Calculations on a neutral Ta vacancy in Ta2B (I4/mcm) (Ta-rich) with r²SCAN (remark: Another defect let the crystal relax to a form that is 9 meV per atom lower, so the crystal may be unstable, though in a metal so small a gain may come from the sampling of k-points) yield a ΔE$_{f}$ without atomic relaxation of 4.91 eV and a change in net magnetic moment of 0.0 μB.
With r²SCAN, we obtain for a V$_{Al}$ (q = 0) center in Al8 Ca1 Cu4 (I4/mmm, #139) (site 8j at 0.28 0.5 0, Al-rich) a ΔE$_{f}$ without atomic relaxation of 1.01 eV and a change in net magnetic moment of 0.0 μB.
With r2SCAN+rVV10, we obtain for a V$_{In}$ (q = 0) center in Ba3 In2 P4 (C2/c, #15) (In-rich) a ΔE$_{f}$ without atomic relaxation of 4.35 eV and a change in net magnetic moment of 1 μB.
With r²SCAN, we obtain for a V$_{Li}$ (q = 0) center in Li1 Nb3 O8 (P2$_{1}$/c, #14) (Li-rich) a ΔE$_{f}$ without atomic relaxation of 6.37 eV and a change in net magnetic moment of 1 μB.
Calculations on a V$_{Si}$ (q = 0) center in O8 Si1 Sn6 (P6$_{3}$mc, #186) (Si-rich) with r²SCAN (remark: Another defect let the crystal relax to a form that is 5 meV per atom lower, so the crystal is unstable at 0 K) yield a ΔE$_{f}$ without atomic relaxation of 14.87 eV and a change in net magnetic moment of 4 μB.
Calculations on a Vac$_{P}$ (q = 0) center in HP-(VO)$_{2}$P$_{2}$O$_{7}$ (P-rich) with r2SCAN+U yield a ΔE$_{f}$ without atomic relaxation of 14.35 eV and a change in net magnetic moment of 1 μB.
Calculations on a V$_{Al}$ (q = 0) center in Al1 La1 Sn1 (I4$_{1}$md, #109) (Al-rich) with r²SCAN yield a ΔE$_{f}$ without atomic relaxation of 0.35 eV.
Calculations on a V$_{O}$ (q = 0) center in Ni1 O6 Rh1 Sr3 (R-3c, #167) (O-rich) with r2SCAN+U yield a ΔE$_{f}$ without atomic relaxation of 4.00 eV and a change in net magnetic moment of 2 μB.
With r²SCAN, we obtain for a neutral Fe vacancy in FeCo6Al5 (Cmmm) (Fe-rich) (remark: ends as Co on Fe's site beside a vacancy of Co) a ΔE$_{f}$ without atomic relaxation of 3.18 eV and a change in net magnetic moment of 1.2 μB.
Calculations on a neutral Te vacancy in SbTe (P-3m1) (site 2d at 1/3 2/3 0.06, Te-rich) with r2SCAN+rVV10 yield a ΔE$_{f}$ without atomic relaxation of 1.71 eV and a change in net magnetic moment of 0.0 μB.
Calculations on a V$_{O}$ (q = 0) center in ordered SrCd$_{0.5}$Zn$_{0.5}$OSe (P3m1, #156) (site 1c at 2/3 1/3 0.54, O-rich) with r²SCAN yield a ΔE$_{f}$ without atomic relaxation of 4.68 eV and a change in net magnetic moment of 0.0 μB.
With r²SCAN, we obtain for a Vac$_{Si}$ (q = 0) center in Si1 Ta2 V3 (P6$_{3}$/mmc, #194) (Si-rich) (remark: ends as V on Si's site beside a vacancy of V) a ΔE$_{f}$ without atomic relaxation of 4.60 eV and a change in net magnetic moment of 0.0 μB.